rhombohedral CsHf2(AsO4)3 (R-3c, #167) was studied in DFT (r2SCAN), where its density equals 5.15 g/cm³, its energy above competing phases equals -43 meV/atom and its cohesive energy equals 5.43 eV/atom.
monoclinic Na2MgGeO4 (Pc, #7) was studied in DFT (r2SCAN), where its density equals 3.22 g/cm³, its energy above competing phases equals -6 meV/atom and its cohesive energy equals 4.60 eV/atom.
tetragonal LaBiOS2 was studied in vdW-DF3-opt2, where its density equals 6.26 g/cm³ and its energy above competing phases equals 2 meV/atom.
monoclinic YCoW2O8 (P2, #3) was studied in r2SCAN+U, where its density equals 7.48 g/cm³ and its energy above competing phases equals 38 meV/atom.
orthorhombic Li2CdGeO4 (Pmn2_1, #31) was studied in r2SCAN+rVV10, where its density equals 4.77 g/cm³, its energy above competing phases equals -2 meV/atom and its cohesive energy equals 4.47 eV/atom.
Within DFT (r2SCAN), RaLaAlO4 (P212121) is found to have a density of 7.03 g/cm³, an energy above competing phases of -13 meV/atom and a cohesive energy of 6.25 eV/atom.
tetragonal barium manganese arsenide (BaMn2As2) (I4/mmm, #139) was studied in DFT (r2SCAN), where its density equals 5.64 g/cm³, its energy above competing phases equals -183 meV/atom and its cohesive energy equals 3.84 eV/atom.
Within DFT (r2SCAN), triclinic Hf4ZrC4 (P-1, #2) is found to have a density of 11.24 g/cm³, an energy above competing phases of 10 meV/atom, a cohesive energy of 7.84 eV/atom and a states at Fermi level of 0.26 per eV per atom.
tetragonal Ba8AgTa7O16N8 (P4mm, #99) was studied in DFT (r2SCAN), where its density equals 8.23 g/cm³ and its cohesive energy equals 6.29 eV/atom.
tetragonal MgHgSi2As4 (I-42m, #121) was studied in r2SCAN+rVV10, where its density equals 5.16 g/cm³, its energy above competing phases equals 103 meV/atom and its cohesive energy equals 3.20 eV/atom.
orthorhombic CsSmGeS4 (P2_12_12_1, #19) was studied in DFT (r2SCAN), where its density equals 4.01 g/cm³ and its energy above competing phases equals -37 meV/atom. Measurements on it find a density of 4.12 g/cm³ (orthorhombic, calculated from X-ray cell).
triclinic Li16Tl15Zn16MnS32 (P1, #1) was studied in r2SCANh, where its density equals 5.25 g/cm³ and its energy above competing phases equals 68 meV/atom.
orthorhombic GdCuZn2 (Pnma, #62) was studied in r2SCAN+rVV10, where its density equals 8.40 g/cm³, its energy above competing phases equals 46 meV/atom, its cohesive energy equals 3.24 eV/atom and its states at Fermi level equals 0.52 per eV per atom.
pyrochlore praseodymium zirconate was studied in hybrid DFT (HSE06), where its density equals 6.18 g/cm³ and its energy above competing phases equals -39 meV/atom. Measurements on it find a density of 6270 kg/m³.
WBe8Ge7As16 (I-4) was studied in DFT (r2SCAN), where its density equals 5.11 g/cm³, its energy above competing phases equals 72 meV/atom and its cohesive energy equals 3.64 eV/atom.
orthorhombic GdCu5In (Pnma, #62) was studied in DFT (r2SCAN), where its density equals 9.12 g/cm³, its energy above competing phases equals 7 meV/atom, its cohesive energy equals 3.93 eV/atom and its states at Fermi level equals 0.51 per eV per atom.
orthorhombic calcium magnesium dioxide (CaMgO2) (Pmmn, #59) was studied in DFT (r2SCAN), where its density equals 3.46 g/cm³, its energy above competing phases equals 95 meV/atom and its cohesive energy equals 5.37 eV/atom.
tetragonal Nb2Mo (I4/mmm, #139) (spin polarisation off) was studied in DFT (r2SCAN), where its density equals 9.11 g/cm³, its cohesive energy equals 6.26 eV/atom and its states at Fermi level equals 0.85 per eV per atom.
Within DFT (r2SCAN), delafossite silver indium oxide (R-3m, #166) is found to have a density of 7.17 g/cm³, an energy above competing phases of -31 meV/atom and a cohesive energy of 3.97 eV/atom.
Within DFT (r2SCAN), orthorhombic Ti3AgN (Cmcm, #63) is found to have a density of 6.19 g/cm³, an energy above competing phases of 58 meV/atom, a cohesive energy of 5.18 eV/atom and a states at Fermi level of 0.78 per eV per atom.
SrCuF4 (I4/mcm) was studied in r2SCAN+U, where its density equals 4.45 g/cm³ and its energy above competing phases equals -9 meV/atom.
tetragonal Pr4Cu3Bi8 (P-42m, #111) was studied in DFT (r2SCAN), where its density equals 9.69 g/cm³, its energy above competing phases equals 19 meV/atom and its states at Fermi level equals 0.30 per eV per atom.
Within r2SCAN+rVV10, Ga4SnSb2Se (I-4) is found to have a density of 5.42 g/cm³, an energy above competing phases of 58 meV/atom and a cohesive energy of 3.18 eV/atom.
orthorhombic Nd3ZnO (Cmcm, #63) was studied in r2SCAN+rVV10, where its density equals 7.39 g/cm³, its energy above competing phases equals -10 meV/atom and its states at Fermi level equals 0.64 per eV per atom.